DFT results

DFT (r2SCAN) run on AlZnCu2Te4 (space group I-42m), chlorine-on-tellurium substitution, 1 of 16 replaced finished: substitution energy = -0.93 eV
rev-vdW-DF2 run on Ni4Sn2SeS5 (space group Cm) finished: density of states within about 0.4 eV of the Fermi level = 0.556 states/eV per atom
BEEF-vdW run on VTe2 (space group P-3m1), Zr substituting for V, 1 in 9 finished: density of states within about 0.4 eV of the Fermi level = 0.732 states/eV per atom, spin polarisation near the Fermi level = 62.68 %, net spin moment of the cell = 10.17 μB, largest spin moment on one atom = 1.495 μB
BEEF-vdW run on GaCrSe3 (space group P2_1/m), nanosheet, 2 monolayers finished: electron affinity = 4.97 eV
M11 run on Ga2Al3P5 (space group I-4m2) finished: calculated widest gap near the Fermi level = 6.998 eV, calculated gap between filled and empty levels = 6.998 eV
DFT-PBEsol run on ScAuAg (space group I4mm) finished: lowest optical phonon at the zone centre (negative if imaginary) = 115.0 cm⁻¹
DFT (r2SCAN) run on In3Au4Sb (space group Pmm2) finished: lattice constant a = 3.895 Å, lattice constant b = 4.144 Å, lattice constant c = 10.66 Å
PET-MAD-S 1.6 (machine-learned potential) run on Pd8Zn2As (space group Immm), neutral Zn vacancy, 33-atom cell, from the pure elements finished: defect formation energy = 2.62 eV